Calculated properties

When chalcopyrite AgAlSe2 (space group I-42d) is calculated with a fit to the RPA's screening (on r²SCAN's bands), the screening wave vector is 1.21 Å⁻¹.
When LaMoO$_{4}$ (space group C2/c) is calculated with HSE06, on the structure from r²SCAN+U, of the electrons alone, at long wavelengths, the optical anisotropy Δn is 0.124 and the refractive index (RI) is 2.150.
When a (010)-oriented surface of TmCuMo$_{2}$O$_{8}$ (space group P2/c) is calculated with r2SCAN meta-GGA, the E$_{surf}$ is 0.5 J m⁻².
When Ti$_{4}$OsBi$_{2}$ (space group I4/mcm) is calculated with r2SCAN meta-GGA, the heat of formation is -0.4 eV per atom.
We ran r2SCAN meta-GGA on Sc5Te3 (space group P63/mcm) and found that its heat of formation is -0.9 eV per atom.
When Ga$_{4}$SnSb$_{2}$Te (space group I-42m) is calculated with HSE06 hybrid DFT, the computed E$_{g}$^dir is 0.79 eV and the computed fundamental gap including spin–orbit effects is 0.57 eV.
When YbTh$_{31}$ (space group Pm-3m) is calculated with DFT (PBEsol), the shear modulus is 43 GPa and the Young's modulus E is 105 GPa.
When BaPd$_{2}$O$_{4}$ (space group I4$_{1}$/a) is calculated with r2SCAN meta-GGA, the largest site-resolved magnetic moment is 0.44 μB, the magnetic polarization J is 0.23 T, the magnitude of the spin polarization at the Fermi level is 91 % and the energy by which FM order is favored over the best competing order is 8 meV per magnetic atom.